Simulation summary

HSE06 on r2SCAN geometries run on amorphous In-Ga-Zn oxide (In:Ga:Zn = 2:1:3), In atom (with a share of the trapped electrons; neighbours O at 2.23, 2.31 and 2.32 Å; nearest metal Zn at 3.07 Å; 4.09 Å from the defect) at interstitial H (charge -1; as a hydroxyl; nearest metals Zn at 2.3 Å, In at 2.5 Å, Zn at 2.6 Å, In at 2.8 Å and In at 2.8 Å) (remark: such values missed their lab check, which had only other elements; a learned potential made the glass; it may ionize in a larger cell; metals trap two of the electrons, and in HSE06 such forms are almost never as stable as charge +1) finished: ¹¹⁵In NMR quadrupolar coupling parameter C_Q = 155 MHz, electric-field-gradient (EFG) asymmetry η = 0.68
HSE06 on r2SCAN geometries run on amorphous In-Zn oxide (In:Zn = 2:1), In atom (neighbours O at 2.03, 2.08, 2.14 and 2.51 Å; H at 1.78 Å; nearest metal Zn at 2.94 Å; 1.78 Å from the defect) at an O vacancy holding one H (charge +1; as H on metal; the missing O was bonded to 3 In; nearest metals In at 2.0 Å, In at 2.3 Å, In at 3.4 Å, In at 3.6 Å and In at 3.8 Å) (remark: such values missed their lab check, which had only other elements; a learned potential made the glass) finished: ¹¹⁵In NMR quadrupolar coupling parameter C_Q = -216 MHz, electric-field-gradient (EFG) asymmetry η = 0.57
HSE06 on r2SCAN geometries run on amorphous indium gallium zinc oxide with an atomic ratio of In:Ga:Zn = 3:1:1, In atom (bonded to 6 O; 2.68 Å from the defect) at interstitial H (charge -1; as H on metal; nearest metals In at 1.8 Å, In at 2.3 Å, In at 2.7 Å, In at 3.0 Å and Ga at 3.2 Å) (remark: such values missed their lab check, which had only other elements; a learned potential made the glass; usually not the lowest form at this charge) finished: ¹¹⁵In NMR quadrupolar coupling parameter C_Q = 185 MHz
HSE06 on r2SCAN geometries run on amorphous In-Zn oxide (In:Zn = 5:1), In atom (bonded to 6 O; 2.83 Å from the defect) at interstitial H (charge -1; as a hydroxyl; nearest metals In at 2.6 Å, In at 2.8 Å, In at 2.8 Å, In at 2.8 Å and In at 2.8 Å) (remark: such values missed their lab check, which had only other elements; a learned potential made the glass; it may ionize in a larger cell; metals trap two of the electrons, and in HSE06 such forms are almost never as stable as charge +1; includes a lasting rearrangement of the glass) finished: ¹¹⁵In NMR quadrupolar coupling parameter C_Q = -89 MHz